- WMoRuPt [Pmmm, no. 47], on the lattice of NbMoRuPt: PBEsol average DOS within approximately ±0.2 eV of the Fermi level 0.575 states/eV per atom, average Fermi velocity 5.697 10⁵ m/s, direction-averaged Drude plasma frequency 6.186 eV, direction-averaged ρλ 8.458 10⁻¹⁶ Ω m²
- Ga3AlAsSb3 [P3m1, no. 156], -2% uniaxial strain along [11-20]: r2SCAN+SOC average DOS within approximately ±0.2 eV of the Fermi level 0.019 states/eV per atom, energy relative to the unstrained structure 3.277 meV atom⁻¹, σ_uniaxial (tensile > 0) -1.936 GPa